Calculated properties

| crystal | space group | system | theory | remark | result |
|---|---|---|---|---|---|
| gas-phase reaction [Ga(SiH3)3]2 → 2 Ga(SiH3)3 | - | - | PBE0-D3(BJ) | not checked against measurements | molar reaction entropy Δ_rS_m at 298 K and 1 bar 198 J/(mol K) |
| OH-terminated amorphous HfO2 (6.7 OH nm⁻²) | - | reacted Hf(NEtMe)4 (turned into C12H33HfN4 (with H from the slab, on O)), at a coverage of 0.42/nm² | r2SCAN on r2SCAN+rVV10 geometries | one small patch, and a learned potential made the glass; other products may be lower | vacuum-level shift upon adsorption (vs. the adsorbate-free surface) 0.12 eV |
| HfZrO4 (HZO) | Pc | C_O–Y_Zr center, polar orthorhombic phase, Hf and Zr in alternate (001) planes, charge 0, spin 1/2, on the O site with 2 Hf and 1 Zr at a mean 2.11 Å, about C1 symmetry, nucleus: Y with 7 O at 2.16 to 2.99 Å and 1 C at 2.52 Å, part of the defect, 2.52 Å from the atom with the most spin | r2SCAN on HSE06 geometries | this charge is never the stable one; the isotropic part lacks core polarization | isotropic part of the ⁸⁹Y hyperfine tensor -38.7 MHz; Y-89 axial HFCC b (A∥ = a_iso + 2b) -4.63 MHz |
| a-InGaZnO (In:Ga:Zn = 1:4:1) | - | O atom (bonded to 1 In and 2 Ga; 2.71 Å from the defect) at interstitial H (charge -1; as H on metal; nearest metals In at 1.8 Å, Ga at 2.2 Å, Ga at 2.5 Å, Ga at 2.7 Å and In at 2.8 Å) | HSE06 on r2SCAN geometries | such values missed their lab check; a learned potential made the glass; usually not the lowest form at this charge; includes a lasting rearrangement of the glass; the sign means little, as η is near 1 | ¹⁷O QCC (C_Q) 6.19 MHz |
| the aqueous cleavage of the Zr-O bond of Zr(OH)3-OZr(OH)3 (a cluster model of ZrO2) by OH⁻ | - | 4 further explicit waters, etchant at 1 mol/L, hydrolysis | ωB97M-V/SMD//B3LYP-D4 | this method missed its lab check; includes the metal's uptake of water; the metal may hold too few waters; forms with a further bridge, which can be much lower, were left out | ΔE_elec of the reactant complex vs. separated reactants -206.8 kJ mol⁻¹; relative electronic energy of the Zr–O cleavage transition state (separated reactants as zero) -157.8 kJ mol⁻¹; product complex (PC) electronic energy relative to infinitely separated reactants -180.6 kJ mol⁻¹ |
| hexagonal MoC (molybdenum monocarbide) | P-6m2 | dissolved Ge, element-rich limits at μi = μi(pure element) or where a vacancy formation energy reaches zero, other compounds neglected | optB86b-vdW on r2SCAN geometries | the same calculation in r2SCAN missed its lab check | Mo-rich equilibrium activation enthalpy of diffusion via V_C, with its most stable site as the zero of energy 4.17 eV; equilibrium activation energy Q for diffusion via C vacancies in the C-rich limit, measured from its lowest-energy site 4.62 eV |
| amorphous In-Ga-Zn oxide (In:Ga:Zn = 3:2:1) | - | O atom (bonded to 1 In, 1 Ga and 1 Zn; 3.82 Å from the defect) at interstitial H (charge +1; as a hydroxyl; nearest metals In at 2.4 Å, In at 2.6 Å, Ga at 3.0 Å, In at 3.1 Å and In at 3.3 Å) | DFT (r2SCAN) | such values missed their lab check; a learned potential made the glass | ¹⁷O QCC (C_Q) 3.69 MHz; quadrupole asymmetry parameter η 0.87 |
| single zinc adatom on the (111) surface of TiN with a full monolayer of fluorine where the next nitrogen layer would be | - | unreacted on the surface | DFT-PBEsol | the same calculation in r2SCAN+rVV10 missed its lab check; an idealized termination | atomic binding energy to the surface, referenced to the atom in vacuum (positive if bound) 0.02 eV |